{"compound": "rock-salt hafnium mononitride", "space_group": "Fm-3m", "experimental value": "Debye temperature 421 K (B1, calorimetric, computed per mole of metal atoms only, low-temperature specific heat)", "method": "MACE-MPA-0 (machine-learned potential)", "polycrystalline P-wave velocity [km s⁻¹]": 5.758, "vt (polycrystal) [km s⁻¹]": 3.061, "Debye temperature ΘD from the average sound velocity [K]": 449.3}